Computed values

V4SiC3 (P63/mmc); r²SCAN; lightness (L*): 75; a* coordinate in CIELAB color space: 1; CIELAB b* (+ yellow, − blue): 0.00; chroma (C*_ab): 1